Calculated properties

SrTiO3 (perovskite, 8 f.u. cell, 7 Ba in place of Sr), disorder modeled by one quasirandom supercell at zero stress
functional: r²SCAN+rVV10
remark: not checked against measurements
energy with respect to 0.125 SrTiO3 + 0.875 BaTiO3 in their perovskite phases: 11.2 meV per formula unit